DFT results

OH adsorbed at the bare (001) face of β-Mo₂N, associative (non-dissociative) adsorption at 0.69 nm⁻² | rev-vdW-DF2 (remark: the same calculation in r2SCAN+rVV10 missed its lab check; the surface is metastable, as it has a lower form) | binding energy to the surface (negative if bound) -4.01 eV
isolated system of one neutral nickel atom and one neutral selenium atom, lowest-energy electronic solution found, vs. two non-interacting atoms | scalar-relativistic Hartree-Fock (remark: not checked against measurements) | pair potential V(r) at r = 0.25 Å 9767.5 eV | pair potential V(r) at r = 0.3 Å 6434.2 eV | pair potential V(r) at r = 0.35 Å 4287.9 eV | pair potential V(r) at r = 0.4 Å 2912.7 eV | pair potential V(r) at r = 0.45 Å 2058.2 eV | pair potential V(r) at r = 0.5 Å 1507.4 eV
lone copper adatom at a B step on Cu(111) whose edge has silver in every second site | transition-state theory on r2SCAN+rVV10 (remark: this method missed its lab check on barriers; the adatom is metastable, as it's lower once it enters or rearranges the surface; the added element's arrangement is assumed) | per-path rate constant for interlayer hopping down the step at 25 °C 0.90 s⁻¹ | per-path rate constant for interlayer hopping down the step at 100 °C 290 s⁻¹ | per-path rate constant for interlayer hopping down the step at 250 °C 210000 s⁻¹ | per-path rate constant for interlayer hopping down the step at 400 °C 8e+06 s⁻¹
Br adsorbed on clean Ru(0001), coverage 11.9 nm⁻², 0.76 nm² surface cell | rev-vdW-DF2//r2SCAN+rVV10 (remark: a rebuilt layer, which a real surface needn't reach; r2SCAN+rVV10 missed its lab check on level shifts) | surface work function 6.04 eV | Φ(modified) − Φ(unmodified) 0.81 eV